| Crystal | Symmetry | Case | Functional | Remark | E_f(q = 0, E_F = E_VBM) [eV] | E_f(q = -1, E_F = E_VBM) [eV] | E_f(q = -2, E_F = E_VBM) [eV] |
|---|---|---|---|---|---|---|---|
| Pr₂MoB₂O₉ | P1̄ | point defect Moᵢ, growth conditions giving the lowest defect formation energy | r²SCAN with HSE06 band edges | further charges may be stable | 3.99 | 8.05 | 12.55 |